According to HSEsol, Ga₅NPAs₃ (010) (Cm, #8) (7.6 Å thick layer) has an electron affinity of 3.61 eV.
According to GGA-PBEsol, N at the O position (NO) (5-fold site) in magnesium iron oxide (Mg₆FeO₈) (Fm3̄m, #225) (sublattice concentration 1/16) has an electronic density of states near the Fermi level (within about 0.4 eV) of 0.187 states/eV per atom, a spin polarisation of the electronic states near the Fermi level of -96.84 %, a total spin magnetic moment of the cell of 5 μB and a largest atomic spin magnetic moment of 1.953 μB.
According to HSE, neutral Sb on the In site (SbIn) (next to 1 As and 3 Sb) in In₂Al₄AsSb₅ (P1, #1) (24 atoms per supercell, pure elements as reference) (remark: doubtful: it includes the strain energy of another functional's geometry) has a formation energy E_f of 1.64 eV.
At the LDA level, a neutral interstitial H atom (Hᵢ) in Sb₄Se₃ (R3̄m, #166) (supercell of 28 atoms, under selenium-rich conditions) (remark: doubtful: it includes the strain energy of another functional's geometry) shows a formation energy E_f of 0.70 eV.
At the HSE level, CdAl₄As₄Se (112̄0) (R3m, #160) (6.1 Å thick layer) shows an average nearest-neighbor distance ⟨d_NN⟩ of 2.438 Å, a film thickness t from the outermost nuclear positions of 4.627 Å and a separation of the closest pair of atoms of 2.342 Å.
At the MACE-MPA-0 (machine-learned potential) level, Sb at the Ge position (SbGe) (site 2 of 2) in Co₂GeSi (R3, #146) (sublattice concentration 1/8) shows a ΔE_sub of 1.22 eV.
At the HSEsol level, the (110) facet of Mn-Au-Ag compound MnAuAg (I4mm, #107) (9.4 Å thick layer) shows a calculated E_gap of 0.00 eV.
According to r²SCAN, Ta at the vanadium position (Ta_{V}) (site 1 of 3) in vanadium gallium carbide (V₁₀Ga₆C) (P3̄1m, #162) (sublattice concentration 1/20) has an electronic density of states near the Fermi level (within about 0.4 eV) of 0.683 states/eV per atom.
According to r²SCAN+rVV10, a neutral Se-on-Cu antisite (site 2 of 3) in Cu6MnWSe8 (P-4m2) (32-atom cell, from the pure elements) (remark: doubtful: it includes the strain energy of another functional's geometry) has a formation energy E_f of 1.60 eV.
At the HSE level, a neutral S vacancy in CaMnOS (Cmc21) (32-atom cell) (remark: not the ground state) shows a calculated width of the largest electronic gap close to E_F of 1.861 eV, a calculated HOMO-LUMO energy gap ΔE_HL of 1.861 eV, a total spin magnetic moment of the cell of 40 μB and a largest atomic spin magnetic moment of 4.211 μB.
At the DD-RSH-CAM level, P at the O position (PO) (site 5 of 8) in barium hafnium oxide (BaHf₂O₅) (C2/m, #12) (sublattice concentration 1/30) (remark: doubtful) shows a calculated width of the largest electronic gap close to E_F of 2.820 eV.
At the r²SCAN level, a neutral Si vacancy (site 7 of 8) in Pt5Ni3Si8 (Pm) (32-atom cell, from the pure elements) shows a formation energy E_f of 1.15 eV.
At the r²SCAN level, the Ta-Cr-Pd compound Ta₂CrPd₉ (P4/mmm, #123) shows an electronic density of states near the Fermi level (within about 0.4 eV) of 0.387 states/eV per atom, a spin polarisation of the electronic states near the Fermi level of 40.19 % and a largest atomic spin magnetic moment of 3.825 μB.
At the mTASK level, strontium selenide (SrSe₃) (P4̄2₁m, #113) shows an electron effective mass of 0.70 m_e.
According to vdW-DF2, Al₂PSb (Pmn2₁, #31) has a Hill shear modulus of 35.22 GPa, a Young's modulus (Voigt–Reuss–Hill average) of 86.64 GPa, a VRH Poisson's ratio of 0.230, an empirical Vickers hardness estimate of 5.318 GPa, a v_L (polycrystal) of 5.562 km/s and a transverse acoustic velocity v_T in polycrystalline form of 3.293 km/s.
At the DD-r²SCANH+SOC level, a neutral O vacancy (site 5 of 6) in SrBiNO5 (P1) (32-atom cell) shows a calculated width of the largest electronic gap close to E_F of 2.829 eV and a calculated HOMO-LUMO energy gap ΔE_HL of 2.829 eV.